Simulation summary

crystal & theory & remark & minimum energy thermochemically required for the reaction at 0 K [eV] \\
\hline
reaction SiCl(NH2)2(g) + e⁻ → Si(NH2)2⁺(g) + Cl⁻(g) + e⁻ & ωB97M-V//ωB97X-D3(BJ) & not checked against measurements & 7.33 \\